DFT results

* α-cristobalite SiO2(101) with 4.9 single silanols per nm², reaction O-AlCl2* + H2O + H2O → O-AlCl(OH)* + HCl + H2O (co-reactant's ligand exchange; following O-H* + AlCl3 → O-AlCl2* + HCl; the grafted Al is bonded to one O and one OH of the surface), 1.63 nm² cell: r2SCAN+rVV10 length of the new Al-O bond in the product 1.72 Å
* hydroxylated α-Al<sub>2</sub>O<sub>3</sub> substrate, (0001) face, bridging OH site density 15.3 nm⁻², reaction O-H* + AlMe2(OiPr) → O-AlMe(OiPr)* + CH4 (first ligand exchange), lateral cell area of 1.37 nm²: r2SCAN+rVV10 length of the new Al-O bond in the product 1.75 Å
* amorphous HfO<sub>2</sub> with 6.7×10¹⁴ OH/cm², reaction O-H* + AlMe2(OiPr) → O-AlMe(OiPr)* + CH4 (first ligand exchange), lateral cell area of 1.19 nm²: r2SCAN+rVV10 (remark: one patch of a glass that a learned potential made) length of the new Al-O bond in the product 1.84 Å
* amorphous Ta<sub>2</sub>O<sub>5</sub> with 4.7×10¹⁴ OH/cm², reaction O-H* + AlMe2Cl → O-AlMeCl* + CH4 (first ligand exchange), lateral cell area of 1.27 nm²: r2SCAN+rVV10 (remark: one patch of a glass that a learned potential made) length of the new Al-O bond in the product 1.82 Å
* Cu2O(100) with 5.6 bridging OH per nm² (a model of copper's native oxide), reaction O-H* + AlMe2(OiPr) → O-AlMe2* + iPrOH (AlMe2(OiPr) = isopropoxodimethylaluminium), 1.43 nm² cell: r2SCAN+rVV10 length of the new Al-O bond in the product 1.77 Å
* amorphous InGaZnO<sub>4</sub> with 6.9×10¹⁴ OH/cm², reaction O-H* + O-AlMe(OiPr)* → (O)2Al(OiPr)* + CH4 (later ligand exchange; following O-H* + AlMe2(OiPr) → O-AlMe(OiPr)* + CH4; the grafted Al is bonded to two O of the surface), lateral cell area of 1.16 nm²: r2SCAN+rVV10 (remark: one patch of a glass that a learned potential made) length of the new Al-O bond in the product 1.78 Å